r2SCAN run on orthorhombic ordered PbGe0.8Sn0.2 (Imm2) finished: mean atomic volume = 33 Å3/atom
LDA run on RuNiAl2 (P4/mmm) finished: D(E) averaged from about 0.2 eV below to about 0.2 eV above E_F = 0.345 states/eV per atom, mean magnitude of the group velocity on the Fermi surface = 5.382 10⁵ m/s